{"compound": "cobalt trifluoride (CoF3)", "space_group": "I41/amd, #141", "method": "r2SCAN+U", "largest site-resolved magnetic moment [μB]": 3.15, "magnetic polarization J [T]": 0.00, "magnetic energy difference ΔE = E_other − E_FM (lowest-energy other order) [meV per magnetic atom]": -101, "experimental value": "CoF3 (R-3c): ordered moment 4.4 μB (for Co, 4.2 K)"}
{"compound": "SrBe2(PO4)2", "space_group": "P321, #150", "method": "DFT-r2SCAN", "ΔH_f [eV/atom]": -2.92}